Calculated properties

Calculations on ferroelectric orthorhombic (Pca2_1) ZrO2(111) sandwiched between short-circuited V(111) electrodes (6 cation planes thick, bcc V strained to fit the film, abrupt single-domain model, polarization counted from cubic fluorite, at the interface that the polarization points away from) with r2SCAN+rVV10 (remark: not checked against measurements; an electrode reconstructed) yield an areal density of O(film)–V(electrode) contacts of 15.3 per nm², a shortest O(film)–V(electrode) distance of 1.92 Å, an average length of interfacial contacts between O atoms of the film and V atoms of the electrode of 2.03 Å, an areal density of Zr(film)–V(electrode) contacts of 39.4 per nm², a shortest Zr(film)–V(electrode) distance of 2.79 Å and an average length of interfacial contacts between Zr atoms of the film and V atoms of the electrode of 3.44 Å. With ωB97X-D3(BJ), we obtain for the reactant complex of the gas-phase ligand exchange SiH3F + BH3 → SiH4 + BH2F (singlet) a d(Si–F) for the bond broken by the reaction of 1.61 Å, a MBO(Si–F) for the bond broken during the reaction of 1.08, a d(B–H) for the bond broken by the reaction of 1.28 Å, a MBO(B–H) for the bond broken during the reaction of 0.48, a Si-H internuclear distance for the bond formed in going from reactants to products of 1.65 Å and a MBO of the Si–H bond that forms in the reaction of 0.47. Calculations on the gas-phase dissociative ionization e⁻ + CHF2CF2CHF2 → CHF2CFCHF2⁺ + F + 2 e⁻ (parent molecule: 1,1,2,2,3,3-hexafluoropropane) with CCSD(T)//ωB97X-D3(BJ) yield a thermodynamic threshold (T = 0 K) of 14.45 eV. With HSE06-D3(BJ)//r2SCAN+rVV10, we obtain for the reaction B-O-H* + InMe3 → B-O-InMe2* + CH4 (next cycle's ligand exchange; following O-H* + BCl3 → O-BCl2* + HCl and then O-BCl2* + H2O → O-BCl(OH)* + HCl and then O-BCl(OH)* + H2O → O-B(OH)2* + HCl; the grafted B is bonded to one O of the surface) on α-cristobalite SiO2(101) at a hydroxyl coverage of 4.9 nm⁻² (one OH per silanol Si) (simulation cell of area 1.63 nm²) (remark: r2SCAN+rVV10 missed its lab check on barriers; other bonds change too) an E(TS) − E(adsorbed products) of 1.56 eV. With DFT-HSE06, we obtain for the (As_Si–V_Si) defect complex in 4H-SiC [No. 186] (lowest-energy configuration for each charge state) (remark: its two charges lie on unlike sites or axes; not checked against measurements) an ε(-2/-3) − E_VBM at ΔV/V = -1.5% (hydrostatic) of 2.851 eV, an ε(-2/-3) − E_VBM at ΔV/V = +1.5% (hydrostatic) of 2.793 eV, a Fermi level above E_V at which the stable charge state changes between -2 and -3, with -2% biaxial strain in the (001) plane of 2.890 eV, a Fermi level above E_V at which the stable charge state changes between -2 and -3, with +2% biaxial strain in the (001) plane of 2.591 eV, a CTL (-2/-3) from the valence band edge at -1% strain, [100] uniaxial loading, most favourable orientation of 2.802 eV and a CTL (-2/-3) from the valence band edge at +1% strain, [100] uniaxial loading, most favourable orientation of 2.780 eV. Calculations on gaseous CrO2Me2 (name: dimethyldioxochromium) with binary-encounter-Bethe (BEB) theory on G0W0 levels//ωB97X-D3(BJ) (remark: not checked against measurements) yield a total cross section for ionization by electron impact at 12 eV of 0.144 Å², a total cross section for ionization by electron impact at 15 eV of 1.14 Å², a total cross section for ionization by electron impact at 20 eV of 3.88 Å², a total cross section for ionization by electron impact at 30 eV of 7.85 Å², a total cross section for ionization by electron impact at 50 eV of 11.5 Å² and a total cross section for ionization by electron impact at 70 eV of 12.6 Å². With DFT-r2SCAN, we obtain for an extra Mg atom in amorphous Mo2C (relaxed from the largest voids, mean over sites) (remark: a learned potential made the glass) a net atomic charge of Mg from Bader analysis, saddle point of the easiest hop of 1.55 e, a Bader volume of Mg at the transition state of the easiest hop of 5.0 Å³, a magnetic moment of Mg at the easiest hop's saddle of 0 μB and a distance from Mg to its nearest atom at the easiest hop's saddle of 2.17 Å. Calculations on the (Mn_Ga–Li_i) defect complex in GaN (charge +1, spin 2, about C1 symmetry, nucleus: Ga with 4 N at 1.93 to 1.96 Å, 3.01 Å from the atom with the most spin) with DD-PBE0 on HSE06 geometries (remark: the sign means little, as η is near 1) yield an e²qQ/h for ⁶⁹Ga of -7.47 MHz.